Calculations on N substituting for O in bixbyite scandia (net spin moment: 1 μB for charge 0, 0 μB for charge -1) with DD-r²SCAN yield an acceptor ionization energy (-1/0) of 2.84 eV and a (-1/0) level's depth below the conduction band minimum of 3.87 eV.
With RPBE//r²SCAN+rVV10, we obtain for the etch step (*O)3SiF + HF(g) → (*O)2SiF2 + *OH (HF breaking the Si-O back bond) on amorphous SiO2 with 4.1 OH per nm² (at a site where one Si atom starts bonded to F at 1.58, O at 1.60, O at 1.61, O at 1.63 Å, 1.45 nm² cell) (remark: not checked against measurements; one patch of a glass that a learned potential made; one site of one small amorphous model; the reference surface relaxed to a lower form; the surface is metastable, as it has a lower form) an adsorption energy before reaction (negative if bound) of -0.17 eV.
Calculations on interstitial vanadium diffusion in dimolybdenum nitride (#141) with PBEsol on r²SCAN geometries (remark: not checked against measurements; the host's order may not be its lowest; the perfect host can distort, which makes this less sure; too small to resolve in some methods) yield a migration energy along [010] of -0.10 eV and a migration energy for three-dimensional diffusion of 0.30 eV.
Calculations on the reaction Zr(N2H4)* + 4 F* → Zr vacancy + ZrF4(N2H4)(g) at a top Zr atom (originally bonded to 6 F; already out on the surface, 6.4 Å from its lattice site) on F-covered monoclinic ZrO₂(1̄11), 18.0 F atoms/nm² (restructured surface, 1.33 nm² supercell) with r²SCAN+rVV10 (remark: not checked against measurements; a state may be metastable; includes a rearrangement of the surface; the surface has many rebuilt forms, and lower ones may exist; the surface is metastable, as it has a lower form) yield an etch product desorption energy of 2.98 eV.
With r2SCAN, we obtain for interstitial zinc at the 90° Shockley partial with an aluminum core in aluminum arsenide (#216) (Burgers vector 1/6⟨112⟩, line along ⟨110⟩, glide plane (111), core structure: glide set, with the double-period reconstruction, one defect per 16.1 Å of line) a nearest-neighbour distance of Zn in the bulk, charge state +2 of 2.49 Å and a Lowdin charge of Zn, bulk defect in charge state +2 of 1.39 e.
Calculations on a C atom (in C9H15Pt; bonded to 3 C and Pt) of the adsorbed product of the step Pt(MeCp)Me3 → C9H15Pt* + H* (Pt(MeCp)Me3 dissociates at a C-H bond of the ring's methyl) on clean Pt(111) (surface coverage 0.94 nm⁻²) with r²SCAN ΔSCF on r²SCAN+rVV10 geometries (remark: not checked against measurements; the program warned about the relaxation's electronic state; the product may have lower forms) yield a core-level C 1s binding-energy shift (relative to C bonded to 3 C and Pt in gaseous Pt(MeCp)Me3, after adding the adsorbate-free surface's work function) of -0.15 eV, an initial-state part of the C 1s shift (relative to C bonded to 3 C and Pt in gaseous Pt(MeCp)Me3, after adding the adsorbate-free surface's work function) of 2.50 eV and a final-state (screening) part of the C 1s shift (relative to C bonded to 3 C and Pt in gaseous Pt(MeCp)Me3, after adding the adsorbate-free surface's work function) of -2.65 eV.
With HSE06 ΔSCF on r²SCAN+rVV10 geometries, we obtain for a Ti atom (in C7H11NTi; bonded to N and 5 C, and to 2 O of the surface) of the adsorbed product of the step O-H* + O-Ti(C5H5)(NMe2)2* → (O)2Ti(C5H5)(NMe2)* + HNMe2 (earlier: TiCp(NMe2)3 binds at O-H and loses NMe2 as HNMe2) on hydroxyl-covered anatase TiO₂(001) with a terminal OH density of 4.7 × 10¹⁴ cm⁻² (surface coverage 0.78 nm⁻²) (remark: its lab check passed, but had no case like this; the real surface's full reconstruction is left out; its calibration, in a metal, may not carry over; the product may have lower forms; less sure for a transition metal in a compound) a Ti 2p3/2 binding energy (referenced to the vacuum level of the adsorbate-free surface, calibrated to one measured line) of 461.88 eV.
Calculations on the etch step *Ga + *OH + HCl(g) → *Ga-Cl + H2O(g) (HCl turning OH into H2O; once the site has reacted with 1 HCl) on bare β-Ga2O3(010) (1.37 nm² cell) with r²SCAN+rVV10 (remark: the surface is metastable, as it has a lower form) yield an interatomic distance between the newly bonded Ga and Cl atoms in the product of 2.31 Å.
With HSE06 on r²SCAN geometries, we obtain for an O atom (bonded to 1 In and 2 Zn; to 1 In and 3 Zn without the defect; 3.54 Å from the defect) at an O vacancy holding one H (charge +1; as H on metal; the missing O was bonded to 2 In and 1 Zn; nearest metals Zn at 1.8 Å, In at 2.1 Å, In at 2.6 Å, In at 3.7 Å and Zn at 3.8 Å) in amorphous ternary oxide containing indium and zinc in a mole ratio of 2 to 1 (remark: such values missed their lab check; a learned potential made the glass; includes a lasting rearrangement of the glass) a nuclear quadrupole coupling constant C_Q of ¹⁷O of 2.31 MHz.
With r2SCAN, we obtain for Ca substituting for Ge in zincblende Ge₀.₅Si₀.₅ a Bader charge of the Ca atom in charge state +1 of 1.33 e.
With binary-encounter-Bethe (BEB) theory on Hartree-Fock orbitals with an ωB97M-V threshold, we obtain for gaseous Si(iPr)3 (name: triisopropylsilicon) (remark: this method missed its lab check) a maximum total electron-impact ionization cross section of 27.8 Å².
Calculations on Al substituting for Mo at the tetragonal MoSi₂(110)/N-terminated WC-type TaN(0001) coincidence interface (area per solute 0.71 nm², supercell with 4:9 surface cells, rotation angle 0.1°, in-plane strains in TaN of 2.8% and 2.5%) with r2SCAN (remark: not checked against measurements; an idealized interface, with no sites tried inside the TaN; a lower, rearranged form isn't counted; may not be fully relaxed; the host has moments that may be an artifact; the fracture surfaces are metastable) yield an E_seg^surf for solute left on TaN after separation (reference: substitutional site in bulk MoSi₂, negative if bound) of -5.96 eV.
With HSE06, we obtain for an N atom (bonded to 1 Si at 1.78 Å, 1 Al at 1.99 Å and 2 Ga at 2.01 to 2.02 Å; bonded to the added Si; 1.3 Å into the Al0.25Ga0.75N from the interface at the metal face (0001) of Al0.25Ga0.75N) at a Ga dangling bond (backed by three N) with Si in place of the Ga (charge +1; spin moment 1 μB; 0.8 Å into the Al0.25Ga0.75N from the interface at the metal face (0001) of Al0.25Ga0.75N) in a stack of Al₀.₂₅Ga₀.₇₅N capped with SiO₂ on its polar surfaces (remark: one small model of the interface) a net charge on N from ground-state IAO population analysis of -0.93 e.
Calculations on the complex formed by N substituting for O and Ti substituting for Hf in o-hafnia (#29) (charge 0, spin 1/2, on the O site with 3 Hf at a mean 2.10 Å, about C1 symmetry, nucleus: O with 3 Hf at 2.02 to 2.16 Å, 2.69 Å from the atom with the most spin) with DD-PBE0 on HSE06 geometries (remark: this charge is never the stable one; the electron may be partly the host's own) yield a Fermi contact hyperfine coupling a_iso of ¹⁷O of -11.8 MHz, an electron–nuclear dipolar coupling constant T for ¹⁷O (A∥ = A_iso + 2T) of -6.42 MHz, a ¹⁷O nuclear quadrupole coupling e²Qq/h of 1.78 MHz and a site spin magnetisation (Voronoi-cell integration) of 0.037 electrons.
Calculations on a shorted capacitor of wurtzite Al0.67Sc0.33N (0001) between Pt(111) electrodes (8 cation planes thick, ordered alloy with zigzag chains of the rarer cation, fcc Pt strained to fit the film, abrupt single-domain model, with W in place of the metal of the electrode's first plane at its top interface, polarized toward the top interface, planes counted from the interface that the polarization points away from) with r²SCAN+rVV10 (remark: not checked against measurements; an electrode reconstructed) yield a PDOS of cation plane 1 at the Fermi level of 0.019 per eV per cation, a PDOS of cation plane 2 at the Fermi level of 0.0027 per eV per cation, a PDOS of cation plane 3 at the Fermi level of 0.00030 per eV per cation, a PDOS of cation plane 4 at the Fermi level of 7.6e-05 per eV per cation, a PDOS of cation plane 5 at the Fermi level of 0.00016 per eV per cation and a PDOS of cation plane 6 at the Fermi level of 0.00076 per eV per cation.
Calculations on Os substituting for N in tantalum nitride Ta₅N₆ (#193) with optB86b-vdW on r²SCAN geometries (remark: not checked against measurements) yield a heat of solution of osmium (references: bulk Os, N₂) of 5.54 eV.
With PBEsol, we obtain for the band of the C-C stretch of CH bonded to two C, Pt and Ru (mixed with the bend of CH bonded to two C, Pt and Ru; the lower in wavenumber of 2 such; 2 modes per cell) at the reacting site after the step Pt(MeCp)Me3 → C9H15Pt* + H* (Pt(MeCp)Me3 dissociates at a C-H bond of the ring's methyl) on clean Ru(0001) (supercell cross-section 1.0 nm²) (remark: the product may have lower forms) a mean bond length ⟨r⟩ of the stretching bonds of 1.480 Å.
With r²SCAN ΔSCF, we obtain for a Ga atom (neighbours O at 1.82, 1.83 and 1.87 Å; H at 1.64 Å; nearest metal Ga at 3.11 Å; 1.64 Å from the defect) at an O vacancy holding two H (charge 0; as two H on metals; the missing O was bonded to 3 In and 1 Ga; nearest metals Ga at 1.9 Å, In at 2.3 Å, In at 2.4 Å, In at 2.8 Å and Zn at 3.3 Å) in low-density amorphous InGaZnO₄ (5.53 g/cm³) (remark: not checked against measurements; a learned potential made the glass; includes a lasting rearrangement of the glass) a core-electron binding energy shift ΔCEBE of Ga 2p from the Ga mean in the defect-free film of -0.11 eV.
With LAK on r²SCAN geometries, we obtain for an In atom (bonded to 4 O at 2.01 to 2.17 Å) in amorphous mixed oxide of indium, gallium and zinc in the atomic proportions 1:1:4 (pristine structure from quench run 6) (remark: such values missed their lab check, which had only other elements; a learned potential made the glass) a ¹¹⁵In nuclear quadrupole coupling constant (C_Q) of 276 MHz.
Calculations on the aqueous conversion of [In(C2H3N3)2(OH)(H2O)3]²⁺ (octahedral, singlet, ligand bound by 2 ring N, protonated at ring N ×2) to [In(C2H3N3)2(OH)(H2O)4]²⁺ (pentagonal bipyramidal, singlet, ligand bound by 2 ring N, protonated at ring N ×2) (balanced by liquid water; ligand, in any protonation state: 1,2,4-triazole) with r²SCAN-D4/SMD//B3LYP-D4 with no outer waters (remark: not checked against measurements) yield a change in standard Gibbs free energy at 25 °C of 4.6 kJ mol⁻¹.
With rev-vdW-DF2, we obtain for the conversion of adsorbed acac and HI into adsorbed Hacac and I on Cu(111) (Hacac: acetylacetone (enol), acac: acetylacetonate) (remark: this method missed its lab check; no saddle, as the path falls straight to the products; the top lies below the separated reactants or products) a barrier along the proposed path, relative to the separately adsorbed reactants of -0.12 eV.
With RPBE//r²SCAN+rVV10, we obtain for GaN(101̄0) with OH singly capping each uppermost Ga and H singly capping each uppermost N, 6.1 OH per nm² of which are substituted by Br (0.99 nm^2 surface supercell) a modification-induced vacuum level shift, measured against the potential deep inside the slab of 1.01 eV.
Calculations on the complex formed by Hf substituting for Al and Hf substituting for Al in 2H-aluminum nitride (charge -1, spin 1/2, about Cs symmetry, nucleus: Al with 4 N at 1.86 to 1.90 Å, 3.14 Å from the atom with the most spin, mean of 2 alike) with PBEsol on HSE06 geometries (remark: the isotropic part lacks core polarization) yield a ²⁷Al isotropic hyperfine coupling constant of 11.0 MHz and a ²⁷Al dipolar hyperfine coupling b (A_∥ = a_iso + 2b) of 0.20 MHz.
With optB86b-vdW on r²SCAN geometries, we obtain for Fe diffusing by the vacancy mechanism in ditantalum nitride (#162) (substituting for Ta, as a complex with a vacant Ta site) (remark: not checked against measurements) a solute–vacancy binding energy (positive = attractive) of 0.33 eV.
Calculations on perovskite SrHfO₃ with 1 Zn_Hf and 2 Nb_Hf substitutions in 8 formula units (lowest-energy ordering found, stress-free, P1̄ symmetry, pseudocubic a ≤ b ≤ c, single-domain clamped crystal at 0 K) with PBEsol (remark: the same calculation in r2SCAN+rVV10 missed its lab check) yield an isotropic average of the static dielectric tensor of 40.9, a static k-value in the a direction of 41.1, a static relative permittivity along the b axis of 41.9 and a static dielectric constant along c of 39.6.
With harmonic transition-state theory on optB88-vdW//rev-vdW-DF2, we obtain for the surface reaction MoO₂Br₂* + SiI₃* → MoO₂Br* + SiBrI₃* on the Si-terminated (101̄1) surface of hexagonal MoSi₂ (remark: the same calculation in rev-vdW-DF2 missed its lab check on barriers; the surface itself rearranges; an adsorbate has partly split; close to its periodic image, so may depend on the cell's size; further bonds break past the saddle) a log10 of the forward rate constant in site⁻¹ s⁻¹ at 200 °C and unit coverages of 0.9, a log10 of the forward rate constant in site⁻¹ s⁻¹ at 300 °C and unit coverages of 2.9 and a log10 of the forward rate constant in site⁻¹ s⁻¹ at 400 °C and unit coverages of 4.3.
Calculations on a free-standing [21̄1̄0] NW (diameter 0.47 nm) of Cu₂Al₃ intermetallic (#164) (5 atoms/cell, cell formula Al₃Cu₂, 300 K, I ∥ wire axis) with PBEsol on rescaled r²SCAN geometries (remark: not checked against measurements; run without spin, though it may be magnetic) yield a ballistic conductance G_b of 2.84 G₀, a ballistic conductance per unit area of 1.24 ×10¹⁵ S/m², a (G_bal/A)/(G_bal/A)_bulk of 2.14 and a σ/σ_bulk in the constant relaxation time approximation with τ = τ_bulk of 1.54.
With r²SCAN+rVV10, we obtain for the reaction CCTBA → CO* + C11H10Co2O5* (dissociative adsorption) on clean Mo(110) (periodic surface cell, 1.12 nm²) (remark: the saddle may be that of another motion) a q_Bader of the reacting Mo atom at the TS of 0.56 e, a q_Bader of the reacting Co atom at the TS of 0.41 e and a q_Bader of the reacting C atom at the TS of 0.11 e.
With PBEsol on HSE06 geometries, we obtain for Nb substituting for Si in 4H-silicon carbide (#186) (4H polytype, charge -1, spin 1, on the quasi-cubic site of Si, about C3v symmetry, nucleus: Nb with 5 C at 2.08 to 2.78 Å, part of the defect and with the most spin) a site spin magnetisation (Voronoi-cell integration) of 1.063 electrons.
Calculations on an O atom (bonded to 1 In and 2 Ga; 2.80 Å from the defect) at an O vacancy (charge 0; the missing O was bonded to 3 Ga; nearest metals Ga at 1.6 Å, Ga at 2.0 Å, Ga at 2.1 Å, In at 3.3 Å and Ga at 3.4 Å) in amorphous ternary oxide containing indium and gallium in a mole ratio of 1 to 2 with r2SCAN (remark: such values missed their lab check; a learned potential made the glass; includes a lasting rearrangement of the glass) yield a nuclear quadrupole coupling constant C_Q of ¹⁷O of 4.68 MHz and a quadrupole asymmetry parameter η of 0.89.
With r2SCAN, we obtain for an H atom (neighbours In at 1.89 Å (which has 4 O), In at 2.06 Å (5 O), In at 2.20 Å (5 O); nearest O at 2.48 and 2.66 Å) at an O vacancy holding one H (charge 0; as H on metal; the missing O was bonded to 4 In; nearest metals In at 2.1 Å, In at 2.1 Å, In at 2.1 Å, In at 2.6 Å and In at 2.9 Å) in amorphous mixed oxide of indium, gallium and zinc in the atomic proportions 3:2:1 (remark: a learned potential made the glass; it may ionize in a larger cell; this form is never the stable one in HSE06) a spin-up minus spin-down s-electron count in the atomic PAW sphere of 0.006 electrons.
With ωB97M-V/SMD//B3LYP-D4, we obtain for the aqueous cleavage of the Si-Si bond of Si(SiH3)(OH)2-SiH3 (a cluster model of silicon) by HF (1 further explicit water, etchant at 1 mol/L, an alternative to the lowest path found, associative path) (remark: this method missed its lab check) an effective activation Gibbs energy at 25 °C (maximum rise above the lowest preceding minimum, reactants included) of 94.6 kJ mol⁻¹.